Computed values

We ran r2SCAN+U on CsSrFe3O6 (space group Pca21) and found that its mass density is 4.04 g cm⁻³ and its decomposition energy ΔE_d (compound minus competing phases) is -4 meV/atom.

We ran r²SCAN on Fe₂GeSn (space group #166) (remark: the magnetic order is undecided) and found that its total magnetic moment per atom is 0.0 μB/atom.

When Na2CoO3 (space group Cmc21) is calculated with HSE06, the calculated smallest direct gap is 2.97 eV.

When B₂C₂Cr (space group #58) is calculated with r²SCAN, the bulk modulus K is 202 GPa.

We ran r²SCAN on RbTiCdAs2 (space group Pmmn) and found that its largest atomic magnetic moment is 0.34 Bohr magnetons, its magnetic polarization J is 0.00 T and its ferromagnetic stabilization energy relative to the lowest competing magnetic order is -5 meV per magnetic atom.

When HfN₄Si₂ (space group #4) is calculated with r²SCAN, the total magnetic moment per atom is 0.0 μB/atom.

We ran r²SCAN on B₂BeO₄ (space group #11) and found that its total magnetic moment per atom is 0.0 μB/atom.

When FeMnSi₅ (space group #6) is calculated with r²SCAN, the total magnetic moment per atom is 0.0 μB/atom.

When GeSSe₂ (space group #2) is calculated with HSE06, the calculated bandgap is 2.1 eV.

When IrV2O7 (space group Pnma) is calculated with r2SCAN+rVV10, the atomic volume is 10 Å³/atom.

We ran r²SCAN on gamma-CuBr (space group F-43m) and found that its ΔE_f is -0.3 eV per atom. Experiment gives it a formation enthalpy of -25.1 kcal/mol (sphalerite, 298 K).

We ran r²SCAN on Al₂Mn₅W (space group #123) and found that its atomic volume is 14 Å³/atom.

When AgAsSe3 (space group C2/m) is calculated with r2SCAN+rVV10, the ΔE_f is 0.0 eV per atom.

When Bi2Pt2O7 (space group Fd-3m) is calculated with HSE06, the calculated bandgap is 2.1 eV.

We ran r2SCAN+rVV10 on Sb (space group Imma) (no spin) and found that its ΔE_f is 0.0 eV per atom. Experiment gives Sb (amorphous, IV, explosive) a formation enthalpy of 2.54 kcal/mol (298 K, relative to crystalline Sb III).

We ran PBEsol on Ti2VRu6SnGe2 (space group I4/mmm) and found that its ΔE_f is -0.5 eV per atom.

We ran r2SCAN+rVV10 on a C₉S(201) slab (space group #12) and found that its surface energy per unit area is 0.2 J/m².

We ran r2SCAN+U on Cu5V2O9 (space group P-6m2) and found that its net magnetisation per magnetic atom with non-collinear spins allowed is 0.00 Bohr magnetons.

We ran r²SCAN on Li₄Mo₁₂S₁₆Ti (space group #2) and found that its atomic volume is 17 Å³/atom.

When Ag₃RuS₈ (space group #148) is calculated with r2SCAN+rVV10, the atomic volume is 18 Å³/atom.

When Ba2ScInSe5 (space group Cmc21) is calculated with r²SCAN, the mass density is 5.21 g cm⁻³ and the E_coh is 4.42 eV per atom.

We ran r²SCAN on Al₃Ga₄H₄K₈MnO₂₀ (space group #1) and found that its ΔE_f is -2.0 eV per atom.

When InSbSe (space group #6) is calculated with r2SCAN+rVV10, the modulus of rigidity (G) is 11 GPa and the Young's modulus E is 28 GPa.

When Ag₃GaSe₄Sr (space group #43) is calculated with r²SCAN, the atomic volume is 24 Å³/atom.